DFT results

TaGa3 (space group I4/mmm) by r²SCAN => magnetic moment 0.00 μB per atom
In3OTe (space group Pm-3m) by r2SCAN+rVV10 => formation energy -0.35 eV per atom
Ba2PtHfO6 (space group Fm-3m) by r2SCAN+rVV10 => magnetic moment 0.00 μB per atom
Be2Zn3Al5As5Te5 (space group P-4) by r²SCAN => volume 24.4 Å³ per atom
Th3Pt4 (space group R-3) by r²SCAN => density 15.41 g/cm³, energy above competing phases 9 meV/atom, cohesive energy 7.08 eV/atom, states at Fermi level 0.61 per eV per atom
Cu3Ge5P6 (space group I-43m) by HSE => calculated least direct gap 1.13 eV
ZnAl2GeAs4 (space group Cmc21) by r²SCAN => volume 22.7 Å³ per atom
Sc9Co4Ga3 (space group P4/mmm) by r²SCAN => bulk modulus 83 GPa